DFT results

With TASK on r2SCAN geometries, we obtain for AlAs (F-43m) at a substitutional O doping level of 6.8×10²⁰ cm⁻³ (As-site dopant fraction x = 3.12%) (periodic array of neutral dopants, at the undoped r2SCAN lattice, site symmetry 3m, no spin-orbit coupling) (remark: not checked against measurements) a shift of the valence band edge on doping (aligned at the host's cores) of -0.025 eV, a spectral weight kept by the valence band edge of 90 %, a share of the valence band edge on O of 0.5 %, a spin splitting of the valence band edge (minority minus majority) of 0.014 eV, a shift of the conduction band edge on doping (aligned at the host's cores) of 0.060 eV and a spectral weight kept by the conduction band edge of 81 %.

With LAK on r2SCAN geometries, we obtain for β-phase Ga2O3 (C2/m) doped on Ga sites to Lu/(Lu + Ga) = 1.67 at.% (6.3×10²⁰ Lu atoms/cm³) (periodic array of neutral dopants, site beside 6 O, at the undoped r2SCAN lattice, no spin-orbit coupling) (remark: not checked against measurements) a shift of the valence band edge on doping (aligned at the host's cores) of -0.008 eV, a spectral weight kept by the valence band edge of 99 %, a share of the valence band edge on Lu of 0.1 %, a shift of the conduction band edge on doping (aligned at the host's cores) of 0.056 eV, a spectral weight kept by the conduction band edge of 98 % and a share of the conduction band edge on Lu of 0.5 %.

With TASK on r2SCAN geometries, we obtain for GaSb (F-43m) at a substitutional N doping level of 5.5×10²⁰ cm⁻³ (Sb-site dopant fraction x = 3.12%) (periodic array of neutral dopants, at the undoped r2SCAN+rVV10 lattice, no spin-orbit coupling) (remark: not checked against measurements) a shift of the valence band edge on doping (aligned at the host's cores) of -0.055 eV, a spectral weight kept by the valence band edge of 91 % and a share of the valence band edge on N of 1.1 %.

Calculations on GaAs (F-43m) at a substitutional Cl doping level of 6.9×10²⁰ cm⁻³ (As-site dopant fraction x = 3.12%) (periodic array of neutral dopants, at the undoped r2SCAN lattice, site symmetry mm2, no spin-orbit coupling) with r2SCAN meta-GGA (remark: not checked against measurements) yield a shift of the valence band edge on doping (aligned at the host's cores) of -0.063 eV, a spectral weight kept by the valence band edge of 88 %, a share of the valence band edge on Cl of 0.9 %, a shift of the conduction band edge on doping (aligned at the host's cores) of 0.070 eV, a spectral weight kept by the conduction band edge of 77 % and a share of the conduction band edge on Cl of 0.1 %.

With LAK on r2SCAN geometries, we obtain for InGaZnO4 (R3m) containing 1.4×10²¹ cm⁻³ of Y_Zn defects (11.1% of Zn sites) (crystal with Ga and Zn in separate layers, periodic array of neutral dopants, at the undoped r2SCAN lattice, no spin-orbit coupling) (remark: not checked against measurements) a shift of the valence band edge on doping (aligned at the host's cores) of -0.181 eV, a spectral weight kept by the valence band edge of 80 %, a share of the valence band edge on Y of 0.6 %, a shift of the conduction band edge on doping (aligned at the host's cores) of 0.022 eV, a spectral weight kept by the conduction band edge of 97 % and a share of the conduction band edge on Y of 1.3 %.

Calculations on AlN:Si (P6_3mc, N_Si = 6.7×10²⁰ cm⁻³, substitutional on 1.39% of the Al sublattice) (periodic array of neutral dopants, at the undoped r2SCAN lattice, site symmetry m, no spin-orbit coupling) with r2SCAN meta-GGA (remark: not checked against measurements; another form is close in energy, and other methods may prefer it) yield a shift of the valence band edge on doping (aligned at the host's cores) of -0.010 eV, a spectral weight kept by the valence band edge of 98 %, a share of the valence band edge on Si of 0.1 %, a spin splitting of the valence band edge (minority minus majority) of 0.005 eV, a shift of the conduction band edge on doping (aligned at the host's cores) of 0.003 eV and a spectral weight kept by the conduction band edge of 85 %.

Calculations on GaP (F-43m) with B on 3.12% of the Ga sites (7.7×10²⁰ cm⁻³) (periodic array of neutral dopants, at the undoped r2SCAN lattice, no spin-orbit coupling) with HSE06 on r2SCAN geometries (remark: not checked against measurements) yield a shift of the valence band edge on doping (aligned at the host's cores) of 0.003 eV, a spectral weight kept by the valence band edge of 98 %, a share of the valence band edge on B of 0.4 %, a shift of the conduction band edge on doping (aligned at the host's cores) of -0.031 eV, a spectral weight kept by the conduction band edge of 93 % and a share of the conduction band edge on B of 2.5 %.

With TASK on r2SCAN geometries, we obtain for InSb (F-43m) at a substitutional S doping level of 2.3×10²⁰ cm⁻³ (Sb-site dopant fraction x = 1.56%) (periodic array of neutral dopants, at the undoped r2SCAN+rVV10 lattice, no spin-orbit coupling) (remark: not checked against measurements) a shift of the valence band edge on doping (aligned at the host's cores) of -0.035 eV, a spectral weight kept by the valence band edge of 97 %, a share of the valence band edge on S of 0.3 %, a shift of the conduction band edge on doping (aligned at the host's cores) of -0.130 eV, a spectral weight kept by the conduction band edge of 90 % and a share of the conduction band edge on S of 1.5 %.

Calculations on diamond-structure Ge (Fd-3m) in which Cd replaces 1.56% of the atoms (N_Cd = 6.8×10²⁰ cm⁻³) (periodic array of neutral dopants, at the undoped r2SCAN lattice, no spin-orbit coupling, conduction band edge taken at L) with r2SCAN meta-GGA (remark: not checked against measurements) yield a shift of the valence band edge on doping (aligned at the host's cores) of 0.275 eV, a spectral weight kept by the valence band edge of 80 %, a share of the valence band edge on Cd of 6.2 %, a shift of the conduction band edge on doping (aligned at the host's cores) of 0.073 eV, a spectral weight kept by the conduction band edge of 93 % and a share of the conduction band edge on Cd of 0.4 %.

Calculations on In-site-doped InGaZnO4 (R3m, Hf/(Hf + In) = 4 at.%, N_Hf = 4.9×10²⁰ cm⁻³) (crystal with Ga and Zn in separate layers, periodic array of neutral dopants, at the undoped r2SCAN lattice, site symmetry 3m, no spin-orbit coupling) with LAK on r2SCAN geometries (remark: not checked against measurements; another form is close in energy, and other methods may prefer it) yield a shift of the valence band edge on doping (aligned at the host's cores) of 0.000 eV, a spectral weight kept by the valence band edge of 99 %, a share of the valence band edge on Hf of 0.0 %, a shift of the conduction band edge on doping (aligned at the host's cores) of 0.018 eV, a spectral weight kept by the conduction band edge of 100 % and a share of the conduction band edge on Hf of 0.4 %.

With HSE06 on r2SCAN geometries, we obtain for anatase TiO2 (I41/amd) with Hf on 6.25% of the Ti sites (1.8×10²¹ cm⁻³) (periodic array of neutral dopants, at the undoped r2SCAN lattice, no spin-orbit coupling) (remark: not checked against measurements) a shift of the valence band edge on doping (aligned at the host's cores) of -0.026 eV, a spectral weight kept by the valence band edge of 99 %, a share of the valence band edge on Hf of 0.4 %, a shift of the conduction band edge on doping (aligned at the host's cores) of 0.034 eV, a spectral weight kept by the conduction band edge of 93 % and a share of the conduction band edge on Hf of 0.7 %.

Calculations on Ge-doped Zn2SnO4 (P4122), 12.5% Ge_Zn, 3.1×10²¹ cm⁻³ (periodic array of neutral dopants, site beside 4 O, at the undoped r2SCAN lattice, site symmetry 2, no spin-orbit coupling) with HSE06 on r2SCAN geometries (remark: not checked against measurements; another form is close in energy, and other methods may prefer it) yield a shift of the valence band edge on doping (aligned at the host's cores) of -0.032 eV, a spectral weight kept by the valence band edge of 91 % and a share of the valence band edge on Ge of 0.2 %.

With TASK on r2SCAN geometries, we obtain for Te-substituted Si3Ge (P-4m2, 0.521% of Si atoms replaced, dopant density 1.9×10²⁰ cm⁻³) (ordered alloy, periodic array of neutral dopants, site beside 2 Si and 2 Ge, at the undoped r2SCAN lattice, site symmetry mm2, no spin-orbit coupling) (remark: not checked against measurements; another form is close in energy, and other methods may prefer it; its carriers are neither clearly free nor bound) a shift of the valence band edge on doping (aligned at the host's cores) of -0.019 eV, a spectral weight kept by the valence band edge of 98 %, a share of the valence band edge on Te of 0.4 %, a spin splitting of the valence band edge (minority minus majority) of 0.002 eV, a shift of the conduction band edge on doping (aligned at the host's cores) of -0.049 eV and a spectral weight kept by the conduction band edge of 98 %.

Calculations on Si_Ge-doped rutile-type GeO2 (P42/mnm) at 4.17% Ge-site occupancy (1.5×10^21 cm^-3) (periodic array of neutral dopants, at the undoped r2SCAN lattice, no spin-orbit coupling) with LAK on r2SCAN geometries (remark: not checked against measurements) yield a shift of the valence band edge on doping (aligned at the host's cores) of 0.030 eV, a spectral weight kept by the valence band edge of 99 %, a share of the valence band edge on Si of 0.0 %, a shift of the conduction band edge on doping (aligned at the host's cores) of 0.023 eV, a spectral weight kept by the conduction band edge of 100 % and a share of the conduction band edge on Si of 1.2 %.

Calculations on BAs (F-43m) with 3.12% of the As atoms replaced by C (1.1×10²¹ cm⁻³) (periodic array of neutral dopants, at the undoped r2SCAN lattice, no spin-orbit coupling) with r2SCAN meta-GGA (remark: not checked against measurements) yield a shift of the valence band edge on doping (aligned at the host's cores) of 0.072 eV, a spectral weight kept by the valence band edge of 98 %, a share of the valence band edge on C of 1.9 %, a shift of the conduction band edge on doping (aligned at the host's cores) of 0.068 eV, a spectral weight kept by the conduction band edge of 99 % and a share of the conduction band edge on C of 0.2 %.

With TASK on r2SCAN+rVV10 geometries, we obtain for 2H-stacked WSe2 (P63/mmc) in which fluorine substitutes for 1% of the selenium atoms (impurity density 3.2×10²⁰ cm⁻³) (bulk layered crystal, periodic array of neutral dopants, at the undoped r2SCAN+rVV10 lattice, site symmetry m, no spin-orbit coupling) (remark: not checked against measurements; another form is close in energy, and other methods may prefer it) a shift of the valence band edge on doping (aligned at the host's cores) of -0.002 eV, a spectral weight kept by the valence band edge of 99 %, a share of the valence band edge on F of 0.1 %, a spin splitting of the valence band edge (minority minus majority) of 0.012 eV, a shift of the conduction band edge on doping (aligned at the host's cores) of 0.001 eV and a spectral weight kept by the conduction band edge of 94 %.